## Ni$_{4}$GaP (nickel gallium phosphide) in Pmc2$_{1}$, No. 26
DFT-r2SCAN results
electronic density of states at the Fermi level N(E$_{F}$): 0.29 per eV per atom

## Sc-Ir-Zn compound Sc$_{6}$IrZn$_{5}$ in Cmmm, No. 65
DFT-r2SCAN results
bulk elastic modulus: 93 GPa